[r2SCAN+rVV10] a-GeSe2, reaction Ge-Se + NH3 → Ge-NH2 + H-Se of one molecule with one Ge-Se bond, in the product structure for one 2.4 Å bond of the attacked GeSe4 unit, selected for low transition-state energy, the leaving Se bridging 2 Ge at an angle of 79° (remark: a learned potential made the glass): Bader atomic charge Q of the attacked germanium centre = 1.30 e, QTAIM charge of the leaving Se atom = -0.12 e, Bader charge on the N atom of the molecule = -1.32 e, net atomic charge of the transferred H from Bader analysis = -0.08 e
[r2SCAN+rVV10] a-GeSe, reaction Ge-Ge + CH3OH → Ge-OCH3 + H-Ge of one molecule with one Ge-Ge bond, Ge–Ge bond length 2.72 Å (typical), attacked Ge with 2 Se and 1 Ge neighbours, leaving Ge with 2 Se and 2 Ge neighbours at 114°, 115° and 127° to the bond, molecule beside the bond before reacting (remark: a learned potential made the glass): Bader atomic charge Q of the attacked germanium centre = 0.77 e, QTAIM charge of the leaving Ge atom = 0.45 e, Bader charge on the O atom of the molecule = -1.20 e, net atomic charge of the transferred H from Bader analysis = 0.60 e
[r2SCAN+rVV10] a-GeS2, reaction Ge-S + H2S → Ge-SH + H-S of one molecule with one Ge-S bond, one 2.22 Å bond taken as typical, in a 106° Ge–S–Ge linkage with 4 S on the attacked Ge and 2 Ge on the leaving-group S, reactant state with the molecule nearby (remark: a learned potential made the glass): Bader atomic charge Q of the attacked germanium centre = 1.41 e, QTAIM charge of the leaving S atom = -0.68 e, Bader charge on the S atom of the molecule = 0.01 e, net atomic charge of the transferred H from Bader analysis = 0.02 e